At the optB86b-vdW level, MoAl (Cmme, #67) shows a cell volume per atom of 15.6 Å³ per atom.
At the rigid-ion Morse (force field) level, Sn₂SiGeO₈ (Pmmm, #47) (+2% (001) biaxial strain) shows a cell volume per atom of 10.7 Å³ per atom.